Crystal	Symmetry	Method	Remark	ΔHf [eV atom⁻¹]
RbAsTe2	#160	DFT-PBEsol	-	-0.39
InZnAuHf	#216	DFT-r2SCAN	-	-0.20
InNb5	#189	DFT-PBEsol	-	0.21
ZnCu2Br4	#121	r2SCAN+D3(BJ)	-	-0.76
PbSnGe7Si	#8	DFT-PBEsol	-	0.11
Zn3Ni2Y	#191	DFT-HSE06	-	-0.39
LuOI	#129	r2SCAN+D3(BJ)	-	-3.08
Cu3Co4Ti	#139	DFT-PBEsol	-	0.03
TaAs2	#181	DFT-HSE06	-	-0.16
IrPtTiMg	#216	WC	-	-0.74
Ga2CuPd2Y	#164	WC	doubtful: it includes the strain energy of another functional's geometry	-0.65
TiZn6O8	#225	SevenNet-l3i5 (machine-learned potential)	-	-1.61
ordered InAs0.5Sb0.5	#25	LAK	doubtful: it includes the strain energy of another functional's geometry	-0.36
CuRh	#221	DFT-r2SCAN	-	0.12
RhCu3	P-6m2	mBEEF	-	0.05
ordered Mo0.75W0.25O3	#75	r2SCAN+rVV10	-	-2.13
SnHfSe4	#10	SevenNet-0 (machine-learned potential)	doubtful: it includes the strain energy of another functional's geometry	-0.85
In4CdP4S	#160	DFT-r2SCAN	-	-0.46
CoPSe	#198	r2SCAN+rVV10	-	-0.48
Ga2Sb	P63/mmc	DFT-r2SCAN	-	0.17
GaTiZr4	#123	optB88-vdW	-	-0.14
Fr2BiP2	Fmmm	DFT-r2SCAN	-	-0.41
Ga5In2P4As3	#8	DFT-HSE06	-	-0.43
wurtzite BeSe	-	RPA@r2SCAN	-	-1.03
Pt4Si	I4/m	LAK	-	-0.24
PdSrBaSi	#160	DFT-r2SCAN	-	-0.60
Mg2CaH6	#123	DFT-HSE06	-	-0.35
TiSnS4	P2221	SOGGA	-	-0.64
ZrSr2Ba4O8	#139	r2SCAN+D3(BJ)	-	-3.07
Au5Ni	#65	SevenNet-l3i5 (machine-learned potential)	-	0.09
ordered In0.5Ga0.5S	#8	PET-OMAD-S+D3(BJ) (machine-learned potential)	doubtful: it relaxed to a cell whose proportions differ from the given one's by over 8%	-0.65
In3AlGaSb5	Cm	DFT-HSE06	-	-0.24